## Ta$_2$GdK$_2$RbO$_8$ (space group P$\bar{3}$m1)
DFT (r2SCAN) results
theoretical minimum direct band gap: 4.90 eV
theoretical band gap in the presence of spin-orbit coupling: 4.86 eV